Simulation summary

HSE06 run on HfZrMoN3 in P63mc, Sn substituting for Mo, 1 in 8 finished: electronic density of states near the Fermi level (within about 0.4 eV) = 0.340 states/eV per atom
HISS run on Ba4Sr2AlGaO2 in I4/mmm, tetragonal finished: electronic density of states near the Fermi level (within about 0.4 eV) = 0.490 states/eV per atom, GH = 23.70 GPa, isotropic Young's modulus in the Voigt–Reuss–Hill (VRH) scheme = 58.64 GPa, maximum phonon frequency at Γ (simulation cell) = 368.6 cm⁻¹, Poisson's ratio (Hill) = 0.237, longitudinal sound velocity vl (polycrystalline) = 3.863 km s⁻¹
r2SCAN run on ScTe (scandium monotelluride) in P63/mmc, hexagonal finished: electronic density of states near the Fermi level (within about 0.4 eV) = 0.650 states/eV per atom
SG4 run on YWO4 in C2/c, monoclinic finished: electronic density of states near the Fermi level (within about 0.4 eV) = 0.470 states/eV per atom
r2SCAN+rVV10 run on V8W in I4/mmm, Nb substituting for V (14-fold site), 1 in 24 finished: electronic density of states near the Fermi level (within about 0.4 eV) = 1.393 states/eV per atom
SCAN run on Nb6InGa in Pm-3, cubic finished: electronic density of states near the Fermi level (within about 0.4 eV) = 1.177 states/eV per atom
HSE06 run on IrRh5Sn8 in P-1, triclinic finished: electronic density of states near the Fermi level (within about 0.4 eV) = 0.391 states/eV per atom
PBEsol run on CrPd4Au4 in I4/mmm, tetragonal (remark: not the ground state) finished: electronic density of states near the Fermi level (within about 0.4 eV) = 0.810 states/eV per atom, spin polarisation near the Fermi level = 42.97 %, largest on-site spin moment = 3.156 μ_B
r2SCAN-L run on Hf2TaNbGe2 in Immm finished: electronic density of states near the Fermi level (within about 0.4 eV) = 0.472 states/eV per atom
HSE06 run on SrCu12 in C2/m, monoclinic finished: electronic density of states near the Fermi level (within about 0.4 eV) = 0.248 states/eV per atom
PBEsol run on Hf3ZrC4 in Pm-3m, neutral C vacancy (next to 4 Hf and 2 Zr), 32-atom cell finished: electronic density of states near the Fermi level (within about 0.4 eV) = 0.197 states/eV per atom
HSE06 run on BaSrRhGe in R3m finished: electronic density of states near the Fermi level (within about 0.4 eV) = 0.778 states/eV per atom
PBEsol run on Mg7CdRh4 in Imma, orthorhombic, far pair finished: electronic density of states near the Fermi level (within about 0.4 eV) = 0.443 states/eV per atom, pair association energy (negative favors association) = 0.007 eV
r2SCAN run on YPt2Ge in P63/mmc, hexagonal, neutral platinum-site vacancy, 32-atom cell finished: electronic density of states near the Fermi level (within about 0.4 eV) = 0.396 states/eV per atom
PBEsol run on TiTaNb2Co12 in R3m, rhombohedral, neutral titanium on the cobalt site (next to 8 Co, 3 Nb and 1 Ti), 48-atom cell finished: electronic density of states near the Fermi level (within about 0.4 eV) = 1.109 states/eV per atom
HSE12s run on Sr4Nb3O10 in I4/mmm, tetragonal, yttrium replacing strontium (9-fold site), 1 in 8 finished: electronic density of states near the Fermi level (within about 0.4 eV) = 0.232 states/eV per atom